Calculated properties

crystal; space group; case; theory; remark; result; measured
cubic Cr2Co intermetallic; Fd-3m; -0.5% biaxial strain parallel to (111); DFT-PBEsol; -; volume 11.0 Å³ per atom; -
Si3Ge7; R3m; -1% biaxial strain in the (0001) plane; Tersoff (force field); -; lowest optical phonon at the zone centre (negative if imaginary) 65.70 cm⁻¹; -
rock-salt PbSe; Fm-3m; -0.5% biaxial strain in the (110) plane; vdW-DF-cx; without LO-TO splitting; highest zone-center phonon frequency 63 cm⁻¹; unstrained PbSe (NaCl type, Fm-3m): zone-centre TO phonon = 44 cm⁻¹ (77 K)
tetragonal Ta4FeCo intermetallic; I422; -; TM; -; density of states within about 0.2 eV of the Fermi level 0.991 states/eV per atom; -